First-principles data

With r²SCAN, we obtain for SrWN3 (space group P1) a me*[100] of 0.57 m_0, an electron effective mass along a direction 9° from [011] of 2.5 m_0 and an electron effective mass along a direction 9° from [01−1] of 42 m_0.